DFT results

[r2SCAN] LaTe on GaSb(001): interface energy = -0.06 J/m²
[r²SCAN+rVV10] trigonal Si3N4 (10-10) grown on rutile IrO2 (100), which rearranged (remark: carriers leaked into the film; this method missed its lab check): static permittivity of the film along the normal = 7.84
[r²SCAN+rVV10] CsCl-type NdCd (100) grown on cubic InP (100): shortest distance across = 2.65 Å, interface dipole = -1.07 eV
[r²SCAN+rVV10] α-SrBr2 (110) grown on tetragonal BaSe3 (101): work of separation = 0.59 J/m², shortest distance across = 3.20 Å, interface dipole = 0.75 eV